DFT results

tetragonal La$_2$Ag (I4/mmm) by DFT (PBE) => ρ$_{calc}$ 6.89 g/cc, energy above the lowest-energy combination of other phases 23 meV/atom, atomization energy per atom 3.82 eV/atom, D(E$_F$) 1.40 per eV per atom
rhombohedral ZnTeO$_3$ (R$\bar{3}$) by r2SCAN+D4 => ρ$_{calc}$ 5.41 g/cc, energy above the lowest-energy combination of other phases 49 meV/atom [measured: ZnTeO3 (Pbca): density 5.31 g/cm³ (experimental, not X-ray density)]
rhombohedral Dy$_6$Ni$_{16}$Si$_7$ (R3m) by DFT (r2SCAN) => ρ$_{calc}$ 8.76 g/cc, energy above the lowest-energy combination of other phases 100 meV/atom, D(E$_F$) 0.70 per eV per atom
orthorhombic Th$_3$Pd$_4$Cu$_4$ (Immm) by DFT (PBEsol) => ρ$_{calc}$ 11.29 g/cc, D(E$_F$) 0.56 per eV per atom
tetragonal ScPdAs (P4/nmm) by r2SCAN+rVV10 => ρ$_{calc}$ 7.28 g/cc, atomization energy per atom 5.09 eV/atom, D(E$_F$) 0.051 per eV per atom
NaCdF3 (R3c) by DFT (r2SCAN) => ρ$_{calc}$ 4.50 g/cc, energy above the lowest-energy combination of other phases 20 meV/atom, atomization energy per atom 3.61 eV/atom
tetragonal KPd$_5$Pb$_3$ (P4/mmm) by DFT (r2SCAN) => ρ$_{calc}$ 9.82 g/cc, atomization energy per atom 3.54 eV/atom, D(E$_F$) 0.45 per eV per atom
rhombohedral Ba$_3$PH$_3$ (R$\bar{3}$c) by DFT (r2SCAN) => ρ$_{calc}$ 4.04 g/cc, atomization energy per atom 3.10 eV/atom
cubic Ba$_3$NPo (Pm$\bar{3}$m) by r2SCAN+rVV10 => ρ$_{calc}$ 6.32 g/cc, energy above the lowest-energy combination of other phases 85 meV/atom, atomization energy per atom 3.83 eV/atom, D(E$_F$) 0.48 per eV per atom
tetragonal CaNi$_4$Zn$_2$ (P4$_2$/mnm) by DFT (r2SCAN) => ρ$_{calc}$ 6.93 g/cc, energy above the lowest-energy combination of other phases 59 meV/atom, atomization energy per atom 3.53 eV/atom, D(E$_F$) 0.57 per eV per atom
orthorhombic YTeBr (Pmmn) by r2SCAN+D4 => ρ$_{calc}$ 4.66 g/cc, energy above the lowest-energy combination of other phases 17 meV/atom
orthorhombic LiGaSe$_2$ by r2SCAN+rVV10 => ρ$_{calc}$ 4.22 g/cc, energy above the lowest-energy combination of other phases -73 meV/atom, atomization energy per atom 3.55 eV/atom [measured: density 4.24 g/cm³ (single crystal, calculated from X-ray cell)]